First-principles data

gaseous NbCl4(NHtBu), name: (tert-butylamido)tetrachloroniobium
functional: ωB97M-V//ωB97X-D3(BJ)
weight of Nb-centered 4d orbitals in the relaxed anion's excess-electron orbital: 73 %
weight of Cl-centered 3p orbitals in the relaxed anion's excess-electron orbital: 17 %
fraction of the relaxed anion's excess-electron orbital outside the occupied free-atom shells: 6 %
r.m.s. radius of the attached electron's orbital in the geometry-optimised anion: 1.6 angstrom